DFT results

Within DFT-r2SCAN, Sr2Ir2CdSi (P4mm) is found to have a density of states within about 0.4 eV of the Fermi level of 0.252 states/eV per atom and a highest zone-centre vibration of the computed cell of 392.1 cm⁻¹.